Sn migration by the interstitial mechanism in ZrC (Fm-3m) was studied in r²SCAN, where its QTAIM charge of Sn in the ground-state configuration equals -0.49 e, its magnetic moment of the tin atom in the minimum-energy configuration equals 0 μB, its relaxation volume Ω_rel of the lowest-energy state equals 27.0 Å^3, its nearest tin-carbon separation in the lowest-energy state equals 2.23 angstrom and its nearest tin-zirconium separation in the lowest-energy state equals 2.60 angstrom.

Within r2SCAN on r2SCAN+rVV10 geometries, a surface Sn atom (bonded to 5 O, and to F of the adsorbate; 1.5 Å below the adsorbate-free surface's top heavy atom) beside reacted MoF6 (split into F5Mo (on O and Sn) and F (on Sn)) on bare r-SnO₂(110) (rutile phase) (areal coverage of 0.78 per square nanometer) (remark: other products may be lower; less sure, as electrons probably drifted into a level that the hole pulls down) is found to have an atoms-in-molecules (AIM) charge on Sn with the core vacancy present and its charge counted of 2.88 e.

Tin diffusing interstitially in VN (P6̄m2, #187) was studied in r²SCAN, where its QTAIM charge of Sn in the ground-state configuration equals 1.60 e, its magnetic moment of the tin atom in the minimum-energy configuration equals 0.01 μB, its relaxation volume Ω_rel of the lowest-energy state equals 27.2 Å^3, its nearest tin-nitrogen separation in the lowest-energy state equals 2.14 angstrom and its nearest tin-vanadium separation in the lowest-energy state equals 2.48 angstrom.

F on O's site next to interstitial H in alpha-SnO (P4/nmm) (charge 0) was studied in r²SCAN, where its average Bader charge of 2 Sn atoms 2.3 Å from the defect center equals 1.21 e, its average Bader charge of 2 Sn atoms 2.5 Å from the defect center equals 1.37 e, its average Bader charge of 2 O atoms 2.5 Å from the defect center equals -1.31 e, its average Bader charge of 2 O atoms 2.6 Å from the defect center equals -1.31 e, its O Bader charge (one atom, 3.8 Å from the defect center) equals -1.31 e and its average Bader charge of 2 Sn atoms 4.2 Å from the defect center equals 1.33 e.